Calculated properties

According to r2SCAN, YZrRhCu in F-43m has an electronic DOS at the Fermi energy of 0.73 per eV per atom. At the r2SCAN level, vacancy-ordered double perovskite K$_{2}$PdCl$_{6}$ shows an energy above the convex hull of 0.0 meV atom⁻¹, an energy of cohesion of 2.91 eV/atom and a mass density of 2.84 g/cc. According to r2SCAN, Ba1 O5 Pm2 Pt1 in P4/mbm has a hole eff. mass (ab plane) of 5.0 m_e and an effective hole mass along the crystallographic c axis of 1.2 m_e. At the r²SCAN+rVV10 level, Au1 Se3 Te4 Y8 in R$\bar{3}$m shows an Y-4d N(E$_{F}$) per eV per Y atom of 0.82, an Au-5d N(E$_{F}$) per eV per Au atom of 0.062, a Te-5s N(E$_{F}$) per eV per Te atom of 0.004, a Te-5p N(E$_{F}$) per eV per Te atom of 0.13 and a Se-4p N(E$_{F}$) per eV per Se atom of 0.055. According to r²SCAN+SOC, Ba3MgTa2O9 in P-3m1 has a spin splitting ΔE$_{VB}$ of 0.00 meV, a spin-splitting parameter α of the valence band of 0.00 eV Å, a Δ$_{SO}$ (conduction band) of 0.33 eV, a conduction-electron spin splitting of 0.00 meV and a spin-splitting strength α in the conduction band of 0.00 eV Å. According to r²SCAN+rVV10, kermesite (Sb2OS2) in P-1 has a hole effective mass m$_{h}$* at 16° from [100] of 0.77 m_e, an effective mass of holes at 5° to the b-axis of 1.2 m_e and a hole eff. mass (3° from ab-plane normal) of 12 m_e. According to r2SCAN, Zr6Co7Al16 in Fm-3m has a Zr-4d N(E$_{F}$) per eV per Zr atom of 0.71, a Co-3d N(E$_{F}$) per eV per Co atom of 0.69 and an Al-3p N(E$_{F}$) per eV per Al atom of 0.20. According to r²SCAN+rVV10, Be1 Cr1 Cs2 S4 in Fddd has a VB1–VB2 splitting in the spin channel of the VBM of 0.02 eV. According to r2SCAN, P2 Sr1 Zn1 in Pnma has an optical absorption per unit volume of a small spherical particle in water between 400 and 700 nm of 4.9 μm²/μm³ and an optical absorption per unit volume of a small spherical particle in water between 700 and 1350 nm of 2.9 μm²/μm³. According to r2SCAN, Y4GaCTe in Cmcm has a barycentre of the filled part of the C 2p band referenced to the Fermi energy of -2.70 eV, a 5s-projected electron count per Te site in the occupied bands of 1.6, a barycentre of the filled part of the Te 5s band referenced to the Fermi energy of -12.99 eV, a 5p-projected electron count per Te site in the occupied bands of 4.4 and a barycentre of the filled part of the Te 5p band referenced to the Fermi energy of -4.78 eV. According to r2SCAN, Ir4 Mn1 Ti5 in P4/mmm has a spectral reflectance R(λ) at 450 nm of 54 %, a spectral reflectance R(λ) at 550 nm of 56 %, a spectral reflectance R(λ) at 633 nm of 55 % and a spectral reflectance R(λ) at 650 nm of 54 %. According to r2SCAN, Ca1 La5 Zn6 in Cmmm has a principal component of the electric field gradient at the calcium site of -0.37 ×10²¹ V/m², a η$_{Q}$(Ca) of 0.52, a magnitude of C$_{Q}$(Ca) of 0.367 MHz and a maximum calcium nuclear quadrupole resonance (NQR) frequency of 0.076 MHz.